Chlorotrimethylsilane adsorbed on a-Si$_3$N$_4$ slab terminated by NH$_2$ (4.3 nm⁻²) and NH (4.3 nm⁻²) (1.16 nm² supercell, gas pressure 10 Pa) was studied in transition-state theory on optB88-vdW//r2SCAN+rVV10 (remark: not checked against measurements; one patch of a glass that a learned potential made; the slab has a lower form), where its common logarithm of the fraction of sites occupied by the intact molecule at equilibrium at 250 °C, disregarding reactions equals -6.4.
Within transition-state theory on r2SCAN+rVV10, Hf(NO3)4 adsorbed on methylated a-SiO$_2$ slab modeling SiOCH, bearing 2.8 Si-CH$_3$ groups and 1.4 OH groups per nm² (1.45 nm² supercell, gas pressure 10 Pa) (remark: not checked against measurements; one patch of a glass that a learned potential made; the slab may have a lower form) is found to have a common logarithm of the fraction of sites occupied by the intact molecule at equilibrium at 250 °C, disregarding reactions of -5.9.
(cyclopentadienyl)tris(dimethylamido)hafnium adsorbed on a full inhibitor layer of iodoethane (bound by EtI → C2H5* + I*; 1.7 per nm²), less one molecule per cell, on OH-terminated amorphous HfO$_2$ (6.7 OH nm⁻²) (1.19 nm² supercell, gas pressure 10 Pa) was studied in transition-state theory on HSE06-D3(BJ)//r2SCAN+rVV10 (remark: not checked against measurements; one patch of a glass that a learned potential made; with estimated vibrations), where its common logarithm of the fraction of sites occupied by the intact molecule at equilibrium at 250 °C, disregarding reactions equals -0.6.
Methoxo(methyl)bis(methylcyclopentadienyl)hafnium adsorbed on a full inhibitor layer of butanethiol (bound by BuSH → C4H9S* + ½ H2; 6.1 per nm²) on Cu(111) (clean surface) (1.48 nm² supercell, gas pressure 10 Pa) was studied in transition-state theory on r2SCAN+rVV10 (remark: not checked against measurements; with estimated vibrations), where its common logarithm of the fraction of sites occupied by the intact molecule at equilibrium at 250 °C, disregarding reactions equals -10.5.
Within transition-state theory on r2SCAN+rVV10, Mo(CO)6 adsorbed on TiN(111) terminated by a full O overlayer where the next N plane would sit, with one H per three O (0.93 nm² supercell, gas pressure 10 Pa) (remark: not checked against measurements) is found to have a common logarithm of the fraction of sites occupied by the intact molecule at equilibrium at 250 °C, disregarding reactions of -8.7.
Bis(cyclopentadienyl)dimethylhafnium adsorbed on a full inhibitor layer of bis(dimethylamino)dimethylsilane (bound by SiMe2(NMe2)2 → SiC4H12N* + C2H6N*; 1.3 per nm²), less one molecule per cell, on W(110) (clean surface) (1.48 nm² supercell, gas pressure 10 Pa) was studied in transition-state theory on r2SCAN+rVV10 (remark: not checked against measurements; with estimated vibrations), where its common logarithm of the fraction of sites occupied by the intact molecule at equilibrium at 250 °C, disregarding reactions equals 0.0.
Bis(cyclopentadienyl)dihydridomolybdenum adsorbed on a full inhibitor layer of aniline (bound by aniline + OH* → C6H6N* + H2O; 4.5 per nm²) on OH-terminated amorphous Al$_2$O$_3$ (7.2 OH nm⁻²) (1.11 nm² supercell, gas pressure 10 Pa) was studied in transition-state theory on optB88-vdW//r2SCAN+rVV10 (remark: not checked against measurements; one patch of a glass that a learned potential made; the slab has a lower form; with estimated vibrations), where its common logarithm of the fraction of sites occupied by the intact molecule at equilibrium at 250 °C, disregarding reactions equals -7.8.
Tetrakis(dimethylamido)hafnium adsorbed on a full inhibitor layer of (dimethylamino)trimethylsilane (bound by SiMe3(NMe2) → SiC3H9* + C2H6N*; 1.3 per nm²) on bare C54-TiSi2(001) (1.57 nm² cell, gas at 10 Pa) was studied in transition-state theory on optB88-vdW//r2SCAN+rVV10 (remark: not checked against measurements; the slab has a lower form; with estimated vibrations), where its common logarithm of the fraction of sites occupied by the intact molecule at equilibrium at 250 °C, disregarding reactions equals -7.3.
Within transition-state theory on optB88-vdW//r2SCAN+rVV10, bis(2,4-dimethylpentadienyl)ruthenium adsorbed on hydroxylated monoclinic ZrO2(-111), with 4.5 bridging OH per nm² (1.33 nm² cell, gas at 10 Pa) (remark: not checked against measurements) is found to have a common logarithm of the fraction of sites occupied by the intact molecule at equilibrium at 250 °C, disregarding reactions of -3.4.
Within transition-state theory on r2SCAN+rVV10, Mo(CO)6 adsorbed on a full inhibitor layer of trimethoxy(phenyl)silane (bound by SiPh(OMe)3 → SiC9H13O3* + ½ H2; 1.3 per nm²), less one molecule per cell, on Mo(110) (clean surface) (1.54 nm² supercell, gas pressure 10 Pa) (remark: not checked against measurements; the adsorbed molecule has taken so much charge that it has all but reacted; with estimated vibrations) is found to have a common logarithm of the fraction of sites occupied by the intact molecule at equilibrium at 250 °C, disregarding reactions of 0.0.
Within transition-state theory on rev-vdW-DF2//r2SCAN+rVV10, dicarbonyl(cyclopentadienyl)(ethyl)ruthenium adsorbed on a full inhibitor layer of (dimethylamino)trimethylsilane (bound by SiMe3(NMe2) → SiC5H14N* + ½ H2; 1.9 per nm²), less one molecule per cell, on Ru(0001) (clean surface) (1.57 nm² supercell, gas pressure 10 Pa) (remark: not checked against measurements; with estimated vibrations) is found to have a common logarithm of the fraction of sites occupied by the intact molecule at equilibrium at 250 °C, disregarding reactions of 0.0.
Within transition-state theory on rev-vdW-DF2//r2SCAN+rVV10, tricarbonyl(2,3-dimethylbutadiene)ruthenium adsorbed on native oxide of molybdenum, modeled as amorphous MoO$_3$ with 4.1 OH per nm² (1.46 nm² supercell, gas pressure 10 Pa) (remark: not checked against measurements; an electron probably moves on adsorption; one patch of a glass that a learned potential made) is found to have a common logarithm of the fraction of sites occupied by the intact molecule at equilibrium at 250 °C, disregarding reactions of -7.9.